Computed values

NaGaPo2 (I4/mcm) by r2SCAN+rVV10 => electronic DOS at the Fermi energy 0.011 per eV per atom
KAuI3 (P21/c, #14) by r2SCAN+rVV10 shifted to the HSE06 gap => theoretical optical absorption onset relative to Eg 0.02 eV, threshold energy for direct absorption of 10 per micrometer 0.96 eV, limiting efficiency of a 0.5-micrometre-thick solar cell based on the direct absorption spectrum 27.2 %
Ni4CuZn (Cmmm) by r²SCAN => net magnetic moment μ 0.00 Bohr magnetons per atom
TlAgPuCl5 (C2/c, #15) by r2SCAN+rVV10 => energy separation to the next valence band of the same spin 0.00 eV, energy separation between the spin-up and spin-down valence-band maxima 1.39 eV
AlTe (P63/mmc) by r2SCAN+rVV10 => Bader partial charge averaged over Te sites -1.34 e
Sr2EuRuO6 (P21/c, #14) by r²SCAN => mh* (⊥ ab plane) 1.9 mₑ, mh* along a 3.1 mₑ, mh* along b 3.9 mₑ
Ca2PtAuAl4 (Amm2, #38) by r²SCAN => number of 5d electrons per platinum atom in filled states 9.1, platinum 5d band centre (filled states only, Fermi level at zero) -4.09 eV, number of 5d electrons per gold atom in filled states 9.6, gold 5d band centre (filled states only, Fermi level at zero) -5.89 eV, number of 3p electrons per aluminum atom in filled states 2.5, aluminum 3p band centre (filled states only, Fermi level at zero) -2.95 eV
C12H13BrO3 (P21) by r2SCAN+rVV10 => heat of formation -0.23 eV per atom
BaAg2Sn2 (C2/m, #12) by r²SCAN => Ba 5d PDOS at EF (states/eV/Ba atom) 0.38, Ag 4d PDOS at EF (states/eV/Ag atom) 0.064, Sn 5s PDOS at EF (states/eV/Sn atom) 0.041, Sn 5p PDOS at EF (states/eV/Sn atom) 0.51
La2Pd2GeP (P-6m2, #187) by r²SCAN => Im ε_inter at ħω = 0.5 eV 7.5, Im ε_inter at ħω = 0.75 eV 24, Im ε_inter at ħω = 1 eV 34, Im ε_inter at ħω = 1.25 eV 23, Im ε_inter at ħω = 1.5 eV 15, Im ε_inter at ħω = 2 eV 13
TmPtGe2 (Immm, #71) by r²SCAN => electronic DOS at the Fermi energy 0.26 per eV per atom
Zr3Co2Ru (P4/mmm, #123) by r²SCAN => heat of formation -0.45 eV per atom
Sm3DyN4 (Pm-3m, #221) by r²SCAN (remark: 4f levels left out) => crystal density 8.81 g/cm^3
CaCrF6 (R-3) by r2SCAN+U => theoretical bandgap 1.12 eV
HoAs (Fm-3m) by r²SCAN => stiffness matrix element C11 202 GPa, stiffness matrix element C12 26.4 GPa, stiffness matrix element C44 47.3 GPa
TlSn2VBr8 (P-1, #2) by r2SCAN+U+rVV10 => heat of formation -0.90 eV per atom
Nb3P6TeO24 (R3) by r2SCAN shifted to the HSE06 gap => ordinary refractive index at 589 nm 1.75, refractive index at 589 nm for light polarized along c 1.43
La4CoPd (C2/c, #15) by r²SCAN => Curie temperature 127 K, mean-field transition temperature TMF 210 K, Curie-Weiss temperature θCW 210 K, magnon bandwidth 262 meV
Co2RuGa3 (P4/mmm, #123) by r²SCAN => heat of formation -0.23 eV per atom
ordered La3Mg1.5Zn0.5 (P21/m, #11) by r²SCAN => net magnetic moment μ 0.04 Bohr magnetons per atom
La4Pt9Al24 (P-1) by r²SCAN => average Bader volume of La 21.2 Å3, average Bader volume of Pt 37.4 Å3, average Bader volume of Al 9.2 Å3
Ho3CuSiS7 (P63) by r²SCAN => G 38.4 GPa, E 98.5 GPa, negative ratio of transverse to axial strain 0.28, crystal density 5.67 g/cm^3, bulk modulus −V(∂P/∂V) 74.2 GPa, universal anisotropy index (5G_V/GR + KV/KR − 6) 0.50
Cr3Al9Si (P63/mmc, #194) by r²SCAN => net magnetic moment μ 0.08 Bohr magnetons per atom
V2PdPt (Cmmm, #65) by r²SCAN => Im ε_inter at ħω = 3 eV 20, Im ε_inter at ħω = 5 eV 8.2
Nb6RhIr (Pm-3, #200) by r²SCAN => heat of formation -0.40 eV per atom
Nb3AuZn (P213, #198) by r²SCAN => average Bader volume of Nb 16.8 Å3, average Bader volume of Au 21.1 Å3, average Bader volume of Zn 13.2 Å3
C13H8Cu2N2O5 (C2/c, #15) by HSE => theoretical minimum direct band gap 3.74 eV, theoretical band gap with SOC 3.71 eV
Hf2Ni2Ga (P4/mbm) by r²SCAN => Im ε_inter at ħω = 0.5 eV 46, Im ε_inter at ħω = 0.75 eV 39, Im ε_inter at ħω = 1 eV 31, Im ε_inter at ħω = 1.25 eV 33, Im ε_inter at ħω = 1.5 eV 32, Im ε_inter at ħω = 2 eV 19
G-phase Mn6Ni16Si7 by r²SCAN => absorption cross section per particle volume (C_abs/V) for a small sphere immersed in water, 400 to 700 nm 16 μm²/μm³, absorption cross section per particle volume (C_abs/V) for a small sphere immersed in water, 700 to 1350 nm 4.9 μm²/μm³
Pb3MnBr8 (C222, #21) by r2SCAN+U+rVV10 => number of 6s electrons per lead atom in filled states 2.0, DOS-weighted average of E − E_VBM over occupied Pb 6s states -6.82 eV, number of 6p electrons per lead atom in filled states 1.4, number of 3d electrons per manganese atom in filled states 5.2, DOS-weighted average of E − E_VBM over occupied Mn 3d states -3.54 eV, number of 4p electrons per bromine atom in filled states 5.4
Y3NTe3 (P21/c, #14) by r2SCAN+rVV10 => stiffness matrix element C11 94.0 GPa, stiffness matrix element C12 28.8 GPa, stiffness matrix element C13 48.6 GPa, stiffness matrix element C22 88.7 GPa, stiffness matrix element C23 40.8 GPa, stiffness matrix element C33 77.9 GPa
ordered Rb1.5K0.5CO3 (P-3m1, #164) by r2SCAN shifted to the HSE06 gap => ordinary refractive index at 589 nm 1.58, refractive index at 589 nm for light polarized along c 1.47